Computed values

Formula	Space group	System	Theory	Remark	Result
orthorhombic ZnInGaO₄	Cmcm	neutral vacant Zn site, Zn-rich conditions	r2SCAN	ends as another defect, in which one Ga atom has moved into the empty site	defect formation energy 5.55 eV
Cd5TeS4	I-4m2	interstitial Te, in the growth that favours it most	r²SCAN+rVV10 with HSE06 band edges	-	formation energy with Fermi level at valence band top (charge +1) 1.67 eV; formation energy with Fermi level at valence band top (charge 0) 1.85 eV
tetragonal ZrPd₉Au₂	P4/mmm	197Au Mössbauer effect	r2SCAN	-	quadrupole splitting (Au) 0.16 mm/s; field gradient Vzz (Au) 1.49 ×10²¹ V/m²; field gradient's asymmetry (Au) 0.00
kalicinite (KHCO₃)	-	mobile electrons	HSE06+SOC	-	Seebeck coefficient at 300 K (doping 1e+21 per cm³) -19 μV/K
Ag6AuGa	P4/mmm	-	r2SCAN	-	field gradient Vzz (Au) 0.81 ×10²¹ V/m²; field gradient's asymmetry (Au) 0.00; quadrupole coupling size (Au) 10.7 MHz; highest NQR line (Au) 5.37 MHz
monoclinic Y₄N₂S	C2/m	-	r2SCAN	-	energy of formation -1.65 eV/atom
Tl3AuO6	P-1	197Au Mössbauer spectrum	r2SCAN	-	quadrupole splitting (Au) 1.11 mm/s; field gradient Vzz (Au) 9.97 ×10²¹ V/m²; field gradient's asymmetry (Au) 0.53
monoclinic Ca₃Ge	P2₁/m	-	r2SCAN	-	net moment 0.00 μB/atom
PtSe₂/BiTeCl van der Waals heterostructure	-	-	r²SCAN+rVV10 with HSE06 band edges	unreliable, as it has next to no gap	electron barrier from the lower sheet into the upper 1.685 eV
monoclinic Ca₄SiN₄	P2₁/c	P dopant on a Si site, in the growth environment that most promotes this defect	r²SCAN with HSE06 band edges	-	formation energy with Fermi level at valence band top (charge 0) 0.56 eV
spinel TiS₂	-	mobile electrons	HSE06+SOC	-	Seebeck coefficient at 900 K (doping 1e+18 per cm³) -35 μV/K
RaCrF6	C2/m	-	r²SCAN+SOC	-	orbital moments (spins along [0.54 0 1], Cr) -0.042 μB
monoclinic Co₇Ga₃	C2/m	-	r²SCAN+SOC	-	magnetic anisotropy constant 0.016 MJ/m³; magnetic anisotropy energy 0.0017 meV per magnetic atom
monoclinic Cs₃Er₂PuS₆	C2/m	-	r²SCAN+rVV10	4f levels left out	formation energy with spin-orbit coupling -2.089 eV/atom
tetragonal TiCoIr₂	P4/mmm	193Ir Mössbauer effect	r2SCAN	-	quadrupole splitting (Ir) 2.39 mm/s; field gradient Vzz (Ir) 14.8 ×10²¹ V/m²; field gradient's asymmetry (Ir) 0.57
monoclinic LaCrO₄(OH)	P2₁/c	temperature: 300 K	r2SCAN	-	four phonon percent of heat carrying phonons scattering 13; tunnelling percent of conductivity 26
Sr2NiSi	R3m	-	r²SCAN+rVV10	-	energy of formation -0.37 eV/atom
La2YFe9	R-3m	-	r²SCAN+SOC	-	orbital moments (spins along c, Y) -0.013 μB; orbital moments (spins along a, La) -0.016 μB; orbital moments (spins along a, Y) -0.006 μB
Li4FeIrO6	C2	-	r²SCAN+U	-	calculated band gap with spin-orbit coupling 0.34 eV
tetragonal UIrSi₃	I4mm	-	r2SCAN	-	field gradient Vzz (Ir) -7.68 ×10²¹ V/m²; field gradient's asymmetry (Ir) 0.09; quadrupole coupling size (Ir) 151 MHz; highest NQR line (Ir) 75.8 MHz
orthorhombic HfTe₅	Cmcm	-	r²SCAN+SOC	The undoped crystal's own electrons and holes change the coefficient by 10 μV/K or more up to 10¹⁹ per cm³ at 300 K, up to 10²⁰ at 600 K and up to 10²⁰ at 900 K, and the second set's often at heavier doping and lower temperature too. Those values, of which some even have their sign reversed, hang on the overlap, and on giving electrons and holes the same relaxation time. r2SCAN can close a real gap. HSE06 gives these bands a gap of 0.06 eV	undoped Seebeck coefficient (900 K) -50 μV/K
AuIrSe4	P2/m	197Au Mössbauer spectrum	r2SCAN	-	quadrupole splitting (Au) 2.66 mm/s; field gradient Vzz (Au) 24.6 ×10²¹ V/m²; field gradient's asymmetry (Au) 0.34
Ge2As2Se5	P-3m1	-	HSE06+SOC	-	undoped Seebeck coefficient with scattering by density of states (300 K) -258 μV/K
monoclinic Fe₂Pt₆Au	C2/m	-	r2SCAN	-	field gradient Vzz (Au) -12.1 ×10²¹ V/m²; field gradient's asymmetry (Au) 0.15; quadrupole coupling size (Au) 161 MHz; highest NQR line (Au) 80.6 MHz